r2SCAN+rVV10 predicts that tetragonal HfO2:Sn (P42/nmc, Sn at 12.5% of cations) (zero stress, one Hf28Sn4O64 special quasirandom structure (SQS)) (remark: the tetragonal cell is distorted, and is tetragonal only on average) has an effective coordination of Sn atoms of 5.7, a d_mean(Sn), bond length of 2.062 Å, an effective coordination of Hf atoms of 6.4, a d_mean(Hf), bond length of 2.126 Å, an effective coordination of O atoms of 3.2 and a d_mean(O), bond length of 2.119 Å.